| Crystal | Symmetry | Method | Result |
|---|---|---|---|
| Cd2Ru2O7 | Fd-3m | r²SCAN | mean phonon frequency ⟨ω⟩ for Cd atoms 115 cm-1; mean phonon frequency ⟨ω⟩ for Ru atoms 255 cm-1; mean phonon frequency ⟨ω⟩ for O atoms 410 cm-1 |
| NaCa3RuO6 | R-3c | r²SCAN | mean phonon frequency ⟨ω⟩ for Na atoms 252 cm-1; mean phonon frequency ⟨ω⟩ for Ca atoms 210 cm-1; mean phonon frequency ⟨ω⟩ for Ru atoms 268 cm-1; mean phonon frequency ⟨ω⟩ for O atoms 398 cm-1 |
| Ba2SrRuO6 | I4/m | r²SCAN | DOS-weighted average phonon frequency ω_av 269 cm-1; Debye temperature from the first moment of the phonon density of states 517 K; width of the largest phonon bandgap 71 cm-1; zero-point energy 50.1 meV atom⁻¹; c_v at 298 K 0.375 J/(g K) |
| Na2CoSe2 | Ibam | r²SCAN | mean phonon frequency ⟨ω⟩ for Na atoms 138 cm-1; mean phonon frequency ⟨ω⟩ for Co atoms 169 cm-1; mean phonon frequency ⟨ω⟩ for Se atoms 123 cm-1 |
| Rb2AuBi | Cmcm | r2SCAN+rVV10 | mean phonon frequency ⟨ω⟩ for Rb atoms 65 cm-1; mean phonon frequency ⟨ω⟩ for Au atoms 60 cm-1; mean phonon frequency ⟨ω⟩ for Bi atoms 73 cm-1 |
| Ba2CaWO6 | C2/m | r²SCAN | mean phonon frequency ⟨ω⟩ for Ba atoms 92 cm-1; mean phonon frequency ⟨ω⟩ for Ca atoms 265 cm-1; mean phonon frequency ⟨ω⟩ for W atoms 190 cm-1; mean phonon frequency ⟨ω⟩ for O atoms 386 cm-1 |
| Ag4Ni3Sb2O10 | C2/m | r2SCAN+U | mean phonon frequency ⟨ω⟩ for Ag atoms 113 cm-1; mean phonon frequency ⟨ω⟩ for Ni atoms 232 cm-1; mean phonon frequency ⟨ω⟩ for Sb atoms 236 cm-1; mean phonon frequency ⟨ω⟩ for O atoms 467 cm-1 |
| K2Co3V2O8(OH)2 | C2/m | r2SCAN+U | mean phonon frequency ⟨ω⟩ for K atoms 138 cm-1; mean phonon frequency ⟨ω⟩ for Co atoms 200 cm-1; mean phonon frequency ⟨ω⟩ for V atoms 413 cm-1; mean phonon frequency ⟨ω⟩ for O atoms 426 cm-1; mean phonon frequency ⟨ω⟩ for H atoms 1692 cm-1 |
| LaMg2TaN4 | Pmn21 | r²SCAN | mean phonon frequency ⟨ω⟩ for La atoms 128 cm-1; mean phonon frequency ⟨ω⟩ for Mg atoms 310 cm-1; mean phonon frequency ⟨ω⟩ for Ta atoms 186 cm-1; mean phonon frequency ⟨ω⟩ for N atoms 500 cm-1 |
| ScInO3 | R-3 | r²SCAN | mean phonon frequency ⟨ω⟩ for Sc atoms 286 cm-1; mean phonon frequency ⟨ω⟩ for In atoms 173 cm-1; mean phonon frequency ⟨ω⟩ for O atoms 423 cm-1 |
| MgSc2S4 thiospinel | - | r²SCAN | mean phonon frequency ⟨ω⟩ for Mg atoms 248 cm-1; mean phonon frequency ⟨ω⟩ for Sc atoms 210 cm-1; mean phonon frequency ⟨ω⟩ for S atoms 240 cm-1 |
| NaAgF4 | I4/mcm | r²SCAN | mean phonon frequency ⟨ω⟩ for Na atoms 175 cm-1; mean phonon frequency ⟨ω⟩ for Ag atoms 201 cm-1; mean phonon frequency ⟨ω⟩ for F atoms 292 cm-1 |
| C5H6LiN3O3 | P21/c | r2SCAN+rVV10 | mean phonon frequency ⟨ω⟩ for Li atoms 387 cm-1; mean phonon frequency ⟨ω⟩ for C atoms 907 cm-1; mean phonon frequency ⟨ω⟩ for O atoms 455 cm-1; mean phonon frequency ⟨ω⟩ for N atoms 695 cm-1; mean phonon frequency ⟨ω⟩ for H atoms 1689 cm-1 |
| CoIn2GeO6 | R3 | r2SCAN+U | mean phonon frequency ⟨ω⟩ for Co atoms 204 cm-1; mean phonon frequency ⟨ω⟩ for In atoms 174 cm-1; mean phonon frequency ⟨ω⟩ for Ge atoms 272 cm-1; mean phonon frequency ⟨ω⟩ for O atoms 455 cm-1 |
| K3GdV2O8 | P21/m | r²SCAN | mean phonon frequency ⟨ω⟩ for K atoms 125 cm-1; mean phonon frequency ⟨ω⟩ for Gd atoms 123 cm-1; mean phonon frequency ⟨ω⟩ for V atoms 429 cm-1; mean phonon frequency ⟨ω⟩ for O atoms 402 cm-1 |
| Cu2HgGeTe2S2 | Fmm2 | r²SCAN | mean phonon frequency ⟨ω⟩ for Cu atoms 112 cm-1; mean phonon frequency ⟨ω⟩ for Hg atoms 54 cm-1; mean phonon frequency ⟨ω⟩ for Ge atoms 184 cm-1; mean phonon frequency ⟨ω⟩ for Te atoms 120 cm-1; mean phonon frequency ⟨ω⟩ for S atoms 233 cm-1 |
| Sr6AlIr2O12 | C2/m | r²SCAN | mean phonon frequency ⟨ω⟩ for Sr atoms 140 cm-1; mean phonon frequency ⟨ω⟩ for Al atoms 372 cm-1; mean phonon frequency ⟨ω⟩ for Ir atoms 205 cm-1; mean phonon frequency ⟨ω⟩ for O atoms 388 cm-1 |
| Sr2CuRhO5 | Cmc21 | r²SCAN | DOS-weighted average phonon frequency ω_av 298 cm-1; Debye temperature from the first moment of the phonon density of states 571 K; width of the largest phonon bandgap 152 cm-1; zero-point energy 55.4 meV atom⁻¹; c_v at 298 K 0.438 J/(g K) |
| Sn3PS4F3 | R3 | r²SCAN | mean phonon frequency ⟨ω⟩ for Sn atoms 105 cm-1; mean phonon frequency ⟨ω⟩ for P atoms 401 cm-1; mean phonon frequency ⟨ω⟩ for S atoms 231 cm-1; mean phonon frequency ⟨ω⟩ for F atoms 222 cm-1 |
| Mg(HSeO3)2·4H2O | C2/c | r2SCAN+rVV10 | mean phonon frequency ⟨ω⟩ for Mg atoms 327 cm-1; mean phonon frequency ⟨ω⟩ for H atoms 1671 cm-1; mean phonon frequency ⟨ω⟩ for Se atoms 243 cm-1; mean phonon frequency ⟨ω⟩ for O atoms 420 cm-1 |
| NaCl-type SrS | - | r2SCAN+rVV10 | mean phonon frequency ⟨ω⟩ for Sr atoms 123 cm-1; mean phonon frequency ⟨ω⟩ for S atoms 204 cm-1 |
| RbSm2Ag3Se5 | Cmcm | r2SCAN+rVV10 | mean phonon frequency ⟨ω⟩ for Rb atoms 69 cm-1; mean phonon frequency ⟨ω⟩ for Ag atoms 82 cm-1; mean phonon frequency ⟨ω⟩ for Sm atoms 101 cm-1; mean phonon frequency ⟨ω⟩ for Se atoms 138 cm-1 |
| NbBr4 | C2/m | r2SCAN+rVV10 | mean phonon frequency ⟨ω⟩ for Nb atoms 188 cm-1; mean phonon frequency ⟨ω⟩ for Br atoms 123 cm-1 |
| ZnCo2SbO6 | P1 | r2SCAN+U | mean phonon frequency ⟨ω⟩ for Zn atoms 165 cm-1; mean phonon frequency ⟨ω⟩ for Co atoms 243 cm-1; mean phonon frequency ⟨ω⟩ for Sb atoms 231 cm-1; mean phonon frequency ⟨ω⟩ for O atoms 446 cm-1 |
| Sr5Ga2N4 | Cmce | r²SCAN | mean phonon frequency ⟨ω⟩ for Sr atoms 126 cm-1; mean phonon frequency ⟨ω⟩ for Ga atoms 157 cm-1; mean phonon frequency ⟨ω⟩ for N atoms 369 cm-1 |
| LiBa2Fe2N3 | C2/c | r²SCAN | mean phonon frequency ⟨ω⟩ for Li atoms 383 cm-1; mean phonon frequency ⟨ω⟩ for Ba atoms 96 cm-1; mean phonon frequency ⟨ω⟩ for Fe atoms 233 cm-1; mean phonon frequency ⟨ω⟩ for N atoms 416 cm-1 |
| Mg31NiO32 | Pm-3m | r2SCAN+U | mean phonon frequency ⟨ω⟩ for Mg atoms 353 cm-1; mean phonon frequency ⟨ω⟩ for Ni atoms 230 cm-1; mean phonon frequency ⟨ω⟩ for O atoms 450 cm-1 |
| EuMoO4 | I41/a | r²SCAN | mean phonon frequency ⟨ω⟩ for Eu atoms 106 cm-1; mean phonon frequency ⟨ω⟩ for Mo atoms 273 cm-1; mean phonon frequency ⟨ω⟩ for O atoms 405 cm-1 |
| Mg2ScCr3Se8 | R-3m | r²SCAN | mean phonon frequency ⟨ω⟩ for Mg atoms 247 cm-1; mean phonon frequency ⟨ω⟩ for Sc atoms 204 cm-1; mean phonon frequency ⟨ω⟩ for Cr atoms 215 cm-1; mean phonon frequency ⟨ω⟩ for Se atoms 150 cm-1 |
| Ag2NiCr2Se6 | C2/m | r²SCAN | DOS-weighted average phonon frequency ω_av 148 cm-1; Debye temperature from the first moment of the phonon density of states 283 K; width of the largest phonon bandgap 37 cm-1; zero-point energy 27.4 meV atom⁻¹; c_v at 298 K 0.306 J/(g K) |
| Zn2GeAs4 | Pnma | r²SCAN | mean phonon frequency ⟨ω⟩ for Zn atoms 131 cm-1; mean phonon frequency ⟨ω⟩ for Ge atoms 192 cm-1; mean phonon frequency ⟨ω⟩ for As atoms 172 cm-1 |
| LiCaGaN2 | P21/c | r²SCAN | mean phonon frequency ⟨ω⟩ for Li atoms 445 cm-1; mean phonon frequency ⟨ω⟩ for Ca atoms 228 cm-1; mean phonon frequency ⟨ω⟩ for Ga atoms 227 cm-1; mean phonon frequency ⟨ω⟩ for N atoms 462 cm-1 |